First-principles data

The reaction AsCl3(g) → AsCl2* + Cl* (dissociative adsorption) at two bonded surface atoms (bare Si and bare Si) on hydrogen-passivated silicon (110) surface outside the reaction site (1.25 nm² cell) was studied in RPBE//r2SCAN+rVV10 (remark: not checked against measurements), where its adsorption energy before reaction (negative if bound) equals 0.18 eV and its reaction energy (from the separated reactants to the product) equals -1.88 eV. The reaction O-SiH(NMe2)2* + H2O → O-SiH(NMe2)(OH)* + HNMe2 (co-reactant's ligand exchange; following O-H* + SiH(NMe2)3 → O-SiH(NMe2)2* + HNMe2; the grafted Si is bonded to one O of the surface) on non-crystalline SiO2 with 4.1 surface OH per nm² (1.45 nm² cell) was studied in RPBE//r2SCAN+rVV10 (remark: not checked against measurements; one patch of a glass that a learned potential made), where its adsorption energy before reaction (negative if bound) equals -0.10 eV and its reaction energy (from the separated reactants to the separated products) equals -0.71 eV. The reaction SiHCl3(g) → SiCl3* + H* (dissociative adsorption) at the two atoms of one dimer (bare Ge and bare Ge) on otherwise H-terminated Ge(001)-(2×1) (2.56 nm² cell) was studied in HSE06-D3(BJ)//r2SCAN+rVV10 (remark: not checked against measurements), where its adsorption energy before reaction (negative if bound) equals -0.57 eV and its reaction energy (from the separated reactants to the product) equals -2.09 eV. Within HSE06-D3(BJ)//r2SCAN+rVV10 with a CCSD(T) cluster correction, the etch step (*Ge)(*GeH)(*Si)Si(OH) + HF(g) → (*Ge)(*GeH)(*Si)SiF + H2O(g) (HF replacing OH) on dimerized Si0.5Ge0.5(100) with OH at the Si end and H at the Ge end of each dimer, on alternating sides of the row (at the Si that starts bonded to O at 1.66, Si at 2.36, Ge at 2.40 and Ge at 2.47 Å, whose 1.66 Å bond breaks, 1.22 nm² cell) (remark: not checked against measurements; one random arrangement of the alloy) is found to have an adsorption energy before reaction (negative if bound) of -0.59 eV, a reaction energy (from the separated reactants to the separated products) of -0.38 eV, a reaction energy (from the separated reactants to the adsorbed products, before desorption) of -0.66 eV and a desorption energy of the gaseous product of 0.28 eV. Within HSE06-D3(BJ)//r2SCAN+rVV10, the etch step HCl(g) → Cl (held as an anion, near the surface but with no covalent bond to it) + H (on 1 OH) (HCl splitting its H-Cl bond, starting over Al and O) on a-Al2O3, surface OH number density = 7.2 per nm² (1.11 nm² cell) (remark: not checked against measurements; one patch of a glass that a learned potential made; the surface is metastable, as it has a lower form) is found to have an adsorption energy before reaction (negative if bound) of -0.53 eV and a reaction energy (from the separated reactants to the product) of -1.35 eV. Within ωB97M-V//r2SCAN+rVV10, the reaction Al(CH3)3(g) + H* → Al(CH3)2* + CH4(g) (exchange with a surface group; the two bonds swap partners) at a surface C atom at a step's edge on H-terminated 4H-SiC(0001) with bilayer steps (2.62 nm² cell) (remark: not checked against measurements) is found to have an adsorption energy before reaction (negative if bound) of -0.53 eV, a reaction energy (from the separated reactants to the separated products) of -0.70 eV, a reaction energy (from the separated reactants to the adsorbed products, before desorption) of -0.83 eV and a desorption energy of the gaseous product of 0.13 eV. Within r2SCAN+rVV10, the reaction PH3(g) → PH2* + H* (dissociative adsorption) at the two atoms of one dimer (bare Si and bare Si) on clean (2×1)-reconstructed Si0.75Ge0.25(001) (2.41 nm² cell) (remark: not checked against measurements; one random arrangement of the alloy) is found to have an adsorption energy before reaction (negative if bound) of -1.41 eV and a reaction energy (from the separated reactants to the product) of -2.33 eV. Within HSE06-D3(BJ)//r2SCAN+rVV10, the reaction Si2H6(g) → Si2H5* + H* (dissociative adsorption) at the two atoms of one dimer (bare Si and bare Si) on clean (2×1)-reconstructed Si0.25Ge0.75(001) (2.51 nm² cell) (remark: not checked against measurements; one random arrangement of the alloy) is found to have an adsorption energy before reaction (negative if bound) of -0.69 eV and a reaction energy (from the separated reactants to the product) of -2.63 eV.